Calculated properties

## substitutional Ga at the Ge site with 8 Ti and 1 Si neighbours (site 13) in the amorphous layer of the a-Ti₀.₅₀(Si,Ge)0.50/Si₀.₅Ge₀.₅ contact (sample 3)
r2SCAN results
dopant-induced volume change: 0.391 Å³
residual energy after dopant removal: 0.00083 eV
absolute residual volume change after dopant removal: 0.083 Å³

## a-Ti₀.₅₀Ge₀.₅₀/Ge (contact sample 1, dopant: As_Ge, plane 2, site 2, NN: 4 Ge)
PET-MAD (a learned potential, unrelaxed) results
energy change on segregation from the bulk: -0.214 eV

## B dopant occupying void site 1, surrounded by 3 Ti and 5 Ge atoms, in the film of amorphous-Ti₀.₅₀Ge₀.₅₀-on-Ge contact sample 2
a tunnelling model on HSE06 with spin–orbit coupling results
base-10 logarithm of the contact resistivity in Ω·cm²: -9.06

## Σ7(123) grain boundary in W with O at interstitial site 1
LDA (VASP, on a learned potential's structure) results
segregation energy per defect: -3.05 eV

## B hop along Si2+–O–Si4+ (Si(001)/SiO₂ interface, model A, crossing 21, θ(Si–O–Si) = 148°)
PET-MAD (a learned potential) results
ΔE of the hop: 0.525 eV
activation energy for migration: 1.26 eV

## Sn for Si in plane 1 (site 1, with 1 Zr and 4 Si as neighbours) at a contact of amorphous Zr0.50Si0.50 on Si, sample 1
r2SCAN (VASP, relaxed, spin orbit: False) results
energy change on segregation from the bulk: -0.396 eV
change in electron Schottky barrier height: 0.00335 eV
dopant-induced volume change: 10.0 Å³

## O hopping along Ge(for Si³⁺)-CH2(for O)-Ge(for Si⁴⁺) at a Si(001)/SiO2 interface, model A (across 1: Si-O-Si 118°) at +3.0% strain
PET-MAD (a learned potential) results
ΔEf referenced to the same atom in the Si crystal: 1.61 eV
activation energy for migration: 1.77 eV

## C-doped a-Ti₀.₅₀(Si,Ge)0.50/Si₀.₅Ge₀.₅ junction (dopant in place of Ge at film site 1, adjacent to 3 Ti and 3 Ge, sample 2)
a tunnelling model on HSE06 with spin–orbit coupling results
base-10 logarithm of the contact resistivity in Ω·cm²: -8.87

## Sn for Si in the film (site 10, with 4 Ti and 3 Si as neighbours) at a contact of amorphous Ti0.50Si0.50 on Si, wide sample 10
HSE06 with spin–orbit coupling results
energy change on segregation from the bulk: -0.496 eV
change in electron Schottky barrier height: -0.0197 eV

## O/Al(111) at -4.5% strain
r2SCAN (our DFT code, four layers) results
adsorption energy of oxygen at a coverage of 1/4 ML: -4.49 eV
differential O adsorption energy from 1/4 to 1/2 ML: -4.50 eV
differential Ead of O (θ from 1/2 to 1 ML): -4.84 eV
ΔΦ at 1/4 ML: -0.02 eV
frequency of the oxygen vibration normal to the surface at 1/4 ML coverage: 444 cm-1

## Se-doped a-Ti₀.₅₀(Si,Ge)0.50/Si₀.₅Ge₀.₅ contact (sample 21, dopant on Ge site 1 of the film, next to 3 Ti, 1 Ge and 3 Si)
PET-MAD (a learned potential, unrelaxed) results
energy change on segregation from the bulk: -1.38 eV

## Ga for Si in the film (site 10, with 7 Ni and 2 Si as neighbours) at a contact of amorphous Ni0.50Si0.50 on Si, sample 3
r2SCAN results
dopant-induced volume change: 0.978 Å³
residual energy after dopant removal: 0.0010 eV
absolute residual volume change after dopant removal: 0.39 Å³

## In for Si in plane 3 (site 1, with 4 Si as neighbours) at a contact of amorphous Ti0.33Si0.67 on Si, sample 2
r2SCAN (VASP, relaxed) results
energy change on segregation from the bulk: -0.385 eV
change in electron Schottky barrier height: 0.301 eV
dopant-induced volume change: 2.10 Å³

## insertion reaction of Al(SiH₃) with the H₃Si–OH σ bond
CCSD(T) at the basis limit results
well depth of the reactant complex: 47.12 kJ/mol
activation barrier for insertion: 1.06 kJ/mol
ΔrE: -175.80 kJ/mol

## substitutional Al on Si site 5 (7 Ti and 1 Si neighbors) in the film of the amorphous Ti₀.₅₀Si₀.₅₀/Si contact (sample 4)
PET-MAD (a learned potential, unrelaxed) results
energy change on segregation from the bulk: 0.203 eV

## Σ13(134) grain boundary in Cu with S in hole 1 and C in hole 2 and O for its roomy atom
r2SCAN (our DFT code, relaxing) results
segregation energy per defect: -0.937 eV
EGB: -0.436 J m⁻²
GB expansion eGB: 1.28 Å

## Se dopant occupying void site 3, surrounded by 2 Hf and 5 Si atoms, in the film of amorphous-Hf₀.₅₀Si₀.₅₀-on-Si contact sample 4
r2SCAN results
dopant-induced volume change: 13.5 Å³
residual energy after dopant removal: 0.00051 eV
absolute residual volume change after dopant removal: 0.33 Å³

## Si hopping along C(for Si²⁺)-O-Si³⁺ at a Si(111)/SiO2 interface, model A (across 12: Si-O-Si 135°)
PET-MAD (a learned potential) results
ΔEf referenced to the same atom in the Si crystal: 0.683 eV
activation energy for migration: 3.12 eV

## Cu Σ3(112) with S_Cu at the tight GB site (2× cell)
r2SCAN (our DFT code, on a learned potential's structure, mesh ang: 32) results
segregation energy per defect: -0.448 eV

## oxygen on a monolayer of Al on Re(0001) at -2.5% strain
PET-MAD (a learned potential) results
adsorption energy of oxygen at a coverage of 1/4 ML: -5.45 eV
differential O adsorption energy from 1/4 to 1/2 ML: -5.04 eV
differential Ead of O (θ from 1/2 to 1 ML): -5.93 eV
frequency of the oxygen vibration normal to the surface at 1/4 ML coverage: 426 cm-1

## Al migration along Si⁴⁺-O-Si⁴⁺ in amorphous SiO₂ containing an oxygen vacancy (across site 27, Si-O-Si angle 132°)
PET-MAD (a learned potential) results
ΔEf referenced to the same atom in the Si crystal: 0.936 eV
ΔE of the hop: -1.22 eV

## H hopping along O-Si⁴⁺-O at a Si(001)/SiO2 interface, model B (around 15: Si-O-Si 143° and 135°) at -1.5% strain with charge +1
PET-MAD (a learned potential) results
formation energy ΔEf w.r.t. the atom in c-Si and a host carrying the same net charge: 0.117 eV
ΔE of the hop: 0.0446 eV

## O on Ir/Ir/Os(0001) (ε = +1%)
r2SCAN (VASP, four layers) results
adsorption energy of oxygen at a coverage of 1/4 ML: -2.00 eV
frequency of the oxygen vibration normal to the surface at 1/4 ML coverage: 493 cm-1

## a-Ti₀.₅₀Si₀.₅₀/Si (contact sample 9, dopant: Ga_Si, plane 4, site 4, NN: 4 Si)
r2SCAN results
dopant-induced volume change: 0.00712 Å³
residual energy after dopant removal: 0.00095 eV
absolute residual volume change after dopant removal: 0.14 Å³

## P for Si in plane 3 (site 2, with 2 Ge and 2 Si as neighbours) at a contact of amorphous Ti0.50(Si,Ge)0.50 on Si0.5Ge0.5, sample 9
a tunnelling model on r2SCAN (VASP, relaxed) results
base-10 logarithm of the contact resistivity in Ω·cm²: -9.45

## Σ9(221) GB in Ir
r2SCAN (our DFT code, on a learned potential's structure) results
specific resistance: 0.6417 fΩ m²

## P for Si in plane 4 (site 1, with 4 Si as neighbours) at a contact of amorphous Pt0.50Si0.50 on Si, sample 3
r2SCAN (VASP, relaxed) results
energy change on segregation from the bulk: -0.65 eV
change in electron Schottky barrier height: -0.914 eV
dopant-induced volume change: -0.358 Å³

## oxygen on a monolayer of Rh on Pt(111)
the mean of r2SCAN and BEEF-vdW results
adsorption energy of oxygen at a coverage of 1/4 ML: -2.51 eV
differential O adsorption energy from 1/4 to 1/2 ML: -1.99 eV
differential Ead of O (θ from 1/2 to 1 ML): -1.48 eV
ΔΦ at 1/4 ML: 0.36 eV
frequency of the oxygen vibration normal to the surface at 1/4 ML coverage: 430 cm-1
energy of interchanging the first and second layers of the O-covered surface: 0.31 eV/atom

## C hopping along O-Si⁴⁺-NH(for O) at a thick Si(001)/SiO2 interface, model A (around 18: Si-O-Si 136° and 129°) at +6.0% strain
PET-MAD (a learned potential) results
ΔEf referenced to the same atom in the Si crystal: 4.18 eV
activation energy for migration: 2.53 eV

## O/Ag(111) at +2% strain
PET-MAD (a learned potential) results
adsorption energy of oxygen at a coverage of 1/4 ML: -1.54 eV
differential O adsorption energy from 1/4 to 1/2 ML: -0.352 eV
differential Ead of O (θ from 1/2 to 1 ML): 0.987 eV
frequency of the oxygen vibration normal to the surface at 1/4 ML coverage: 344 cm-1

## oxygen on Y(0001) at -2% strain
HSE06 (our DFT code) results
adsorption energy of oxygen at a coverage of 1/4 ML: -6.47 eV
differential O adsorption energy from 1/4 to 1/2 ML: -6.46 eV
differential Ead of O (θ from 1/2 to 1 ML): -6.51 eV
ΔΦ at 1/4 ML: 0.06 eV

## oxygen on Zr(0001)
HSE06 (our DFT code) results
remark: may be unconverged
ΔΦ at 1/4 ML: -0.21 eV